the aqueous half-reaction [Sn(C2O4)(OH)2(H2O)2] + 2 H⁺ + 2 e⁻ ⇌ [Sn(C2O4)(H2O)2] + 2 H2O, ligand, in any protonation state: oxalate
functional: PBE0-D3(BJ)/SMD//B3LYP-D4 with no outer waters
remark: the same calculation in ωB97M-V/SMD missed its lab check; the method's mean absolute error on like measurements is 0.38 V
E° vs SHE: 0.48 V

Ru_5/TiN(111)-Ti (clean surface, Ti-terminated), minimum-energy configuration found, non-reacted with the surface
functional: r²SCAN+rVV10
remark: this method missed its lab check; a much lower form may have been missed; a larger cell may hold a lower, longer shape; the program warned about an electronic state; the slab's magnetism may be an artefact
average adatom–adatom binding energy per atom of the cluster, isolated-adatom reference (positive = attractive): 0.03 eV
single-atom removal energy, referenced to an isolated adatom on the surface: -0.10 eV
energy per metal atom referenced to the bulk phase of the metal: 0.31 eV
E_b/n relative to isolated gas-phase atoms (positive = bound): 6.36 eV
reaction energy for dissociation into adsorbed fragments of 3 and 2 atoms: -0.04 eV

gaseous acetylacetone (enol) (Hacac), C atom (bonded to H and 2 C), one molecule in free space
functional: HSE06 ΔSCF on r²SCAN+rVV10 geometries
C 1s binding energy (referenced to the vacuum level, calibrated to one measured line): 290.16 eV
carbon 1s core-electron binding energy shift (ΔCEBE) from C bonded to 4 H in gaseous CH4: -0.68 eV

amorphous 2:2:1 indium-gallium-zinc oxide, O atom (bonded to 4 In at 2.00 to 2.62 Å), pristine structure from quench run 4
functional: r²SCAN
remark: such values missed their lab check; a learned potential made the glass
¹⁷O NMR quadrupolar coupling parameter C_Q: 4.35 MHz
quadrupolar asymmetry parameter η_Q: 0.27

low-density amorphous structure of InGaZnO4 at 5.53 grams per cubic centimetre, Ga atom (neighbours O at 1.80, 1.80, 1.88 and 1.91 Å; nearest metal Zn at 2.97 Å; 2.62 Å from the defect) at an O vacancy (charge +2; the missing O was bonded to 2 In and 1 Ga; nearest metals In at 2.1 Å, In at 2.5 Å, Ga at 2.6 Å, Ga at 3.2 Å and Zn at 3.6 Å)
functional: HSE06 on r²SCAN geometries
remark: such values missed their lab check; a learned potential made the glass; includes a lasting rearrangement of the glass
NQCC C_Q for Ga-71: -28.9 MHz
quadrupolar asymmetry parameter η_Q: 0.73

rutile-type TiO2 with 2 substitutional La on the Ti sublattice and 1 vacancy on the O sublattice per 8-formula-unit cell, (101) film commensurately strained to a SnO2 substrate, minimum-energy configuration among those examined, P1, ideal rutile crystal axes, single domain, 0 K, all strains held constant
functional: PBEsol
remark: the same calculation in r2SCAN+rVV10 missed its lab check; the rutile cell is probably only metastable; the rutile cell is partly reconstructed; for one orientation of the dopants; undoped rutile TiO2 comes out much too soft
effective dielectric constant perpendicular to the film plane over a ±1 MV/cm field range: 30.5
electric-field-induced polarisation at 1 MV/cm along the stiffer of the two film-normal directions: 2.60 μC/cm²
energy density ∫E dP on charging to 1 MV/cm in the stiffer of the two out-of-plane directions: 1.30 J/cm³

reaction Rh(Me-amd)(CO)* → Rh(Me-amd)* + CO* on Si-terminated MnP-type RhSi(011) (axes b < a < c), Me-amd: N,N'-dimethylacetamidinate
functional: r²SCAN+rVV10//rev-vdW-DF2
remark: the same calculation in rev-vdW-DF2 missed its lab check
E_a from the adsorbed reactant: 1.35 eV

SiPh(OMe)3 adsorbed on amorphous SiO2 with 4.1 OH per nm², 0.69 intact molecules per nm²
functional: RPBE-D3//r²SCAN+rVV10
remark: the same calculation in r2SCAN+rVV10 missed its lab check; one small patch, and a learned potential made the glass; the surface is metastable, as it has a lower form
adsorption energy (negative if bound): -1.37 eV

V2GaC (space group P63/mmc), monocrystalline with (10-11) top facet, current flow along [-12-10], zero surface specularity
functional: r²SCAN + a Boltzmann size-effect model
remark: not checked against measurements; its bulk resistivity comes from a calculation that missed its lab check
line resistivity at 295 K (5 nm CD, aspect ratio 1): 33.9 μΩ cm
line resistivity at 295 K (10 nm CD, aspect ratio 1): 25.4 μΩ cm
line resistivity at 295 K (20 nm CD, aspect ratio 1): 21.2 μΩ cm

Mo(CO)3 adsorbed on Mo(111)
functional: rev-vdW-DF2
Bader net charge Q_ads: -0.69 e
work-function difference between the surface with and without the adsorbate, one adsorbate per 1.2 nm²: 0.80 eV
highest unscaled harmonic adsorbate frequency ω_max: 1850 cm^-1

Ru(0001) slab with a NH adsorbate layer, slab area 1.02 × 10⁻¹⁴ cm² per cell
functional: r²SCAN+rVV10//rev-vdW-DF2
average formation energy per adsorbate with respect to NH3 and H2 gases, 13.8 adsorbates/nm²: -0.13 eV
average formation energy per adsorbate with respect to NH3 and H2 gases, 15.7 adsorbates/nm²: 0.08 eV

bare (0001) β-Si3N4, C atom (bonded to 2 H, C and S) of intact adsorbed EtSH, adsorbed at a surface density of 0.67 × 10¹⁴ per cm²
functional: HSE06 ΔSCF on r²SCAN+rVV10 geometries
remark: not checked against measurements; the surface is metastable, as it has a lower form; at best metastable, as a reacted form is lower
core-level C 1s binding-energy shift (relative to C bonded to 2 H, C and S in gaseous EtSH): -0.04 eV

borophosphosilicate glass with three B and two P to 14 Si (modelled as Si28B6P4O75), reaction P-O + H2O → P-OH + H-O of one molecule with one P-O bond, mean over 3 typical bonds
functional: PBE0-D3(BJ) on r²SCAN+rVV10 geometries
remark: barely checked against measurements; the glass is a bond-switching model; probably about 0.2 eV too low, to judge by coupled cluster on molecules; the H passes by way of another atom; at some sites a higher saddle may lie on the way
E(TS) − E(free molecule) − E(empty glass): 1.33 eV

wurtzite GaN with Zn on 8.33% of the cation sites and O on 8.33% of the anion sites, stress-free, one quasi-random Ga44Zn4N44O4 cell, uniform polarization reversal through the layered hexagonal structure
functional: r²SCAN
remark: the same calculation in r2SCAN+rVV10 missed its lab check; real films switch at far lower fields
homogeneous-switching coercive field from the path's steepest slope, forward: 37.4 MV/cm
intrinsic coercive field from max. dE/dP along the path, backward switching: 37.7 MV/cm

[MoCl6]²⁻(aq), octahedral, S = 1
functional: B3LYP-D4/C-PCM with no outer waters
remark: a species may have a lower form
zero-point energy correction: 16.1 kJ/mol
harmonic Mo–ligand symmetric stretching frequency: 312 cm^-1
number of atoms directly bonded to the molybdenum atom: 6

gaseous Rh(C5Me5)(cod), name: (1,5-cyclooctadiene)(pentamethylcyclopentadienyl)rhodium
functional: binary-encounter-Bethe (BEB) theory on Hartree-Fock orbitals with an ωB97M-V threshold
remark: not checked against measurements; Hartree-Fock's electronic state may differ from DFT's
Maxwellian electron-impact ionization rate coefficient at T_e = 2 eV: 2.2e-15 m³/s
Maxwellian electron-impact ionization rate coefficient at T_e = 3 eV: 1.3e-14 m³/s
Maxwellian electron-impact ionization rate coefficient at T_e = 5 eV: 7e-14 m³/s
Maxwellian electron-impact ionization rate coefficient at T_e = 10 eV: 3.4e-13 m³/s

the aqueous equilibrium [Ti(H2O)7]⁴⁺ + F⁻ ⇌ [TiF(H2O)5]³⁺ + 2 H2O
functional: ωB97M-V/SMD//B3LYP-D4 with no outer waters
remark: this method missed its lab check; the method's mean absolute error on like measurements is 8.1 log units
log10 of the complex formation constant at 25 °C: 36.9
standard free energy of reaction (ΔG°_r, 25 °C): -210.8 kJ/mol

tungsten (space group Im-3m), C trapped at a vacancy, 5 W in the C coordination shell, counting the energy to form the vacancy, C chemical potential set by diamond
functional: r²SCAN
remark: not checked against measurements
solution energy without ZPE correction: 3.49 eV

tungsten disilicide (space group I4/mmm), C11b phase, tensile loading in the [001] direction with the other stresses relaxed, hydrostatic pressure fixed at 8 GPa, stress and strain measured from the hydrostatically loaded state
functional: PBEsol
remark: past the first instability in r2SCAN
true stress in tension at 25% strain: 40.6 GPa

Cu native-oxide surrogate, Cu2O(100) with 5.6 bridging OH per square nanometer, reaction C6H11O* + H2O → C6H12O + OH* at a full inhibitor layer of 3-hexyne (bound by hexyne + H* → C6H11*; 2.8 per nm²), 1.43 nm² of surface per supercell
functional: rev-vdW-DF2//r²SCAN+rVV10
remark: r2SCAN+rVV10 missed its lab check on layers' densities and losses; the reference surface relaxed to a lower form
E_TS relative to the separated reactants: 0.41 eV
reaction energy from the separated reactants to the adsorbed products: 0.22 eV
energy of the separated products relative to the separated reactants: 0.29 eV
byproduct desorption energy, E_des: 0.08 eV

clean Cu(100), ordered monolayer of the phosphonic acid C4H11O3P (R-PO(OH)2 → RPO3* + H2, R = butyl), Γ = 4.51 molecules nm⁻², 2/cell
functional: rev-vdW-DF2
remark: not checked against measurements
ΔE_rxn per molecule (vs uncoated surface + gas, negative if favourable): -1.23 eV
SAM formation energy per area vs the unfunctionalized surface and gas-phase precursor (favorable when negative): -5.6 eV/nm²
Φ_bare: 4.81 eV

Li2Pd (space group P6/mmm), at the r2SCAN equilibrium geometry
functional: PBEsol + Boltzmann transport with a constant mean free path
remark: the same calculation in r2SCAN missed its lab check; the lattice has imaginary phonons at 295 K in one or more functionals; so anisotropic that a polycrystal's value can lie far from the mean
ordinary R_H (B ∥ a, B → 0, 295 K): -1.69 ×10⁻¹⁰ m³/C
low-field ordinary R_H (295 K, H ∥ c): -3.39 ×10⁻¹⁰ m³/C
ordinary R_H at 295 K (low-field limit, directional average, negative if electron-like): -2.26 ×10⁻¹⁰ m³/C

clean (-111) surface of monoclinic HfO2, one impact of a neutral 25 eV Ar atom, incident along the normal, aimed at a point 0.1 Å from the highest atom, which is O, on a line that passes 0.10 Å from O at the top and 1.82 Å from Hf 0.9 Å below the top, slab at 0 K
functional: RPBE on r²SCAN geometries
remark: not checked against measurements; one trajectory, not a mean
E_final − E_initial (relaxed slab + outgoing species at rest vs. untouched slab + free projectile): 2.46 eV

CaCu5-type SrCu5 (space group P6/mmm)
functional: RPBE
remark: not checked against measurements
Sharvin conductance per unit area through the (0001) plane: 0.822 ×10¹⁵ S/m²
Sharvin conductance per unit area through the (10-10) plane: 0.530 ×10¹⁵ S/m²
Sharvin conductance per unit area through the (11-20) plane: 0.551 ×10¹⁵ S/m²
Sharvin conductance per unit area through the (10-11) plane: 0.750 ×10¹⁵ S/m²
direction-averaged specific Sharvin conductance: 0.660 ×10¹⁵ S/m²

unimolecular gas-phase decomposition of ZrF(OH)3 to ZrF(OH)2 + OH
functional: CCSD(T)//ωB97X-D3(BJ)
remark: not checked against measurements
bond cleavage energy at 0 K: 5.48 eV

Mg2Cu (space group Fddd), axes labelled so that c > b > a
functional: r²SCAN
remark: not checked against measurements
fraction of the Fermi surface area on open sheets: 83 %
fraction of the total Fermi surface area in closed hole pockets: 6 %
contribution of closed electron sheets to the total Fermi surface area: 10 %

gaseous ZrO(OH)⁺, singlet, cation of: hydroxooxozirconium
functional: ωB97X-D3(BJ)
ZPE correction: 0.440 eV

adlayer of IrCp on Ir(211), slab area 1.09 × 10⁻¹⁴ cm² per cell
functional: optB88-vdW//rev-vdW-DF2
remark: not checked against measurements; a forced packing, past saturation
mean formation energy per adsorbate at 5.5 per nm², against Ir(s), CH4(g) and H2(g): 6.14 eV

AlN(0001), with NH2 on three in four of the top Al atoms and NH3 on the rest, full inhibitor layer of butylphosphonic acid (bound by BuPO3H2 → PC4H10O3* + H*), 1.00 nm² cell, 4.0 molecules per nm²
functional: optB88-vdW//r²SCAN+rVV10
remark: r2SCAN+rVV10 missed its lab check on layers' densities and losses; the polar slab has an unscreened field; this layer may not form
mean ΔE_rxn per molecule: -1.77 eV
reaction energy of putting back the most weakly held molecule: -2.31 eV

amorphous MoO3 surface bearing 4.1 OH groups per square nanometer, a model of the native oxide on Mo metal, reaction OH* + EtOH → OEt* + H2O (EtOH = ethanol), 10 Pa gas pressure, 1.46 nm² cell
functional: transition-state theory on HSE06-D3(BJ)//r²SCAN+rVV10
remark: r2SCAN+rVV10 missed its lab check on sticking probabilities; one patch of a glass that a learned potential made
Arrhenius activation energy for reaction from the adsorbed state (250 °C): 0.86 eV
common logarithm of the forward reaction rate coefficient (per second, from the adsorbed state) at 250 °C: 4.3
lg of the reactive collision probability at the surface at 250 °C: -3.5

amorphous 5:1:6 indium-gallium-zinc oxide, O atom (neighbours Zn at 1.88 Å (which has 4 O), In at 2.02 Å (5 O), In at 2.12 Å (6 O); 3.77 Å from the defect) at an O vacancy holding one H (charge +1; as H on metal; the missing O was bonded to 1 In, 1 Ga and 2 Zn; nearest metals Zn at 1.9 Å, In at 2.0 Å, Ga at 2.9 Å, Zn at 3.5 Å and Zn at 3.6 Å)
functional: r²SCAN ΔSCF
remark: not checked against measurements; a learned potential made the glass; includes a lasting rearrangement of the glass; without the cell's charged background, about 0.2 eV higher per unit of positive charge
O 1s core-level binding energy shift relative to the O average in the defect-free film: -0.67 eV

the aqueous cleavage of the Si-O bond of Si(OH)2F-OSiH3 (a cluster model of SiO2) by water (helped by H2PO4⁻), 3 further explicit waters, etchant at 1 mol/L, associative path
functional: LC-ωPBE-D3(BJ)/SMD//B3LYP-D4
remark: this method missed its lab check
ΔG of the reactant complex vs. separated reactants (25 °C): -4.5 kJ/mol
Gibbs free energy of the first transition state (Si-O bond formation) relative to the separated reactants at 25 °C: 41.9 kJ/mol
free-energy difference at 25 °C (first intermediate, an adduct, minus separated reactants): 22.6 kJ/mol
relative Gibbs energy of the adduct INT2 (25 °C, separated reactants as zero): 27.8 kJ/mol
Gibbs energy of the third activated complex (breaking of the Si-O bond and transfer of H) minus that of the separated reactants at 25 °C: 48.7 kJ/mol
ΔG(separated reactants → product complex) at 25 °C: 12.4 kJ/mol